isolated slab with 5 metal-atom layers built from bulk ferroelectric Pca21 Hf0.5Zr0.5O2 in the (111) orientation, [001] polar axis, Hf and Zr on alternating atomic planes, H2O adsorbed on both surfaces at 2 per 45 Å² each; r2SCAN+rVV10 (remark: not checked against measurements); mean length of the bonds from OH to its 2 coordinating metal ions at the negative polar termination: 2.13 angstrom; average Bader charge of OH coordinated to 2 cations on the negatively polarized surface: -0.68 e